Calculated properties

At the HSE06 hybrid DFT level, CsF₃ (caesium trifluoride) (R3̄m) shows a computed band gap of 4.4 eV.

At the MN15-L level, CdCN₂ (cadmium carbodiimide) (I4̄2d) shows a computed band gap of 2.2 eV.

At the DFT (PBEsol) level, Ni₂Nb (Fmmm) (remark: doubtful: it relaxed to a cell whose proportions differ from the given one's by over 8%) shows a computed band gap of 0.0 eV.

According to vdW-DF3-opt2, In₄CsCl₅ (I4/m) has a computed band gap of 2.1 eV.